We ran r2SCAN meta-GGA on the (0001) surface of YPtAs (P63/mmc) (ending in half a plane of Y over As) and found that its direction-averaged surface stress (tensile positive) is -0.7 N/m. We ran r2SCAN meta-GGA on the (100) surface plane of SrPtIn6 (P4/mmm) (top layer half a plane of In, then SrPtIn2) and found that its direction-averaged surface stress (tensile positive) is 0.8 N/m. We ran r2SCAN meta-GGA on the (001) surface plane of YRuB2 (Pnma) (top layer Ru, then Y) and found that its direction-averaged surface stress (tensile positive) is 1.7 N/m. We ran r2SCAN meta-GGA on the (111) surface plane of Ba2InIrO6 (Fm-3m) (top layer half a plane of In, then BaO3) and found that its direction-averaged surface stress (tensile positive) is 0.7 N/m. We ran r2SCAN meta-GGA on the (001) surface plane of BeS (P42/mnm) (top layer BeS, then BeS) and found that its direction-averaged surface stress (tensile positive) is 0.0 N/m. We ran r2SCAN meta-GGA on the (0001) surface plane of La2YMg6 (P6/mmm) (top layer half a plane of La2Y, then 6 Mg) and found that its direction-averaged surface stress (tensile positive) is 0.6 N/m. We ran r2SCAN meta-GGA on the (110) surface plane of L12 LaPd3 (top layer half a plane of Pd, then LaPd) and found that its direction-averaged surface stress (tensile positive) is 1.2 N/m. We ran r2SCAN+U on the (010) surface plane of BaNiF4 (Cmc21) (top layer F, then F and Ba) and found that its direction-averaged surface stress (tensile positive) is 0.6 N/m. When the (10-11) surface plane of CeGa2 (P6/mmm) (top layer Ga, then Ce) is calculated with r2SCAN meta-GGA, the direction-averaged surface stress (tensile positive) is 0.8 N/m. We ran r2SCAN meta-GGA on the (130) surface of BaAgScSe2S (Cmcm) (ending in Ag over BaS) and found that its direction-averaged surface stress (tensile positive) is 0.7 N/m. When the (111) surface plane of cubic Laves phase NpOs2 (top layer half a plane of Os, then Np) is calculated with r2SCAN meta-GGA, the direction-averaged surface stress (tensile positive) is 3.2 N/m. When the (001) surface plane of CaLa2O4 (Pnma) (top layer O, then O and Ca) is calculated with r2SCAN meta-GGA, the direction-averaged surface stress (tensile positive) is 0.7 N/m.